CrAu4 [I4/m] by HSE06 (remark: not the ground state) => energy of formation -0.09 eV per atom
orthorhombic Ba2 In1 Na1 [#71] by BEEF-vdW => computed band gap 0.00 eV
hexagonal Al5 Cr1 [#182] by SCAN+rVV10 => volume 14.3 Å³ per atom
chalcopyrite CuInSe2 [I-42d], at 2 GPa by PBEsol => lowest optical phonon at the zone centre (negative if imaginary) 52.04 cm⁻¹, mean lattice thermal conductivity at 300 K 7.472 W/(m K), lattice thermal conductivity across the c axis at 300 K 7.485 W/(m K), lattice thermal conductivity along the c axis at 300 K 7.447 W/(m K), mean lattice thermal conductivity at 300 K with a single isotope of each element 7.557 W/(m K) [experiment: CuInSe2 (I-42d) at ambient pressure: thermal conductivity 0.086 W/(cm K) (273 K), thermal conductivity 3.7 W/(m K) (298 K)]
monoclinic S3 Se2 Te1 Zr3 [#8], biaxial ε∥ = -1.5%, (001) plane by r²SCAN+D3(BJ) => volume 24.9 Å³ per atom
hexagonal Ga2 Pd1 Pt1 Ti2 [#187], external pressure of 12 GPa by PET-MAD-S 1.6 (machine-learned potential) (remark: without LO-TO splitting) => top optical phonon 327 cm⁻¹
monoclinic S5 Se1 Sr6 [#12], (001)-plane biaxial strain: +2.25%, cell clamped out of plane by r²SCAN => lowest optical phonon at the zone centre (negative if imaginary) 90.21 cm⁻¹
tetragonal F4 O2 Rb2 Se1 [#87], constrained to the Rb2TeO2F4 lattice by MS-PBEl => computed smallest direct gap 3.378 eV